Calculated properties

| Formula | Space group | Case | Method | ΔV on adding one Ge atom [Å^3] | Difference in total cell magnetic moment (with minus without one interstitial Ge atom) [μ_B] |
|---|---|---|---|---|---|
| NaMg₄P₃ | No. 166 | interstitial Ge atom (Geᵢ) | r2SCAN | 14.6 | 0.00 |